With PBEsol+D3(BJ), we obtain for neutral antisite Hg on the Cd sublattice (site 7 of 7) in ordered Cd0.875Hg0.125S (P3m1) (48-atom supercell, elemental reference states) (remark: doubtful: it includes the strain energy of another functional's geometry) a defect formation energy of 0.54 eV.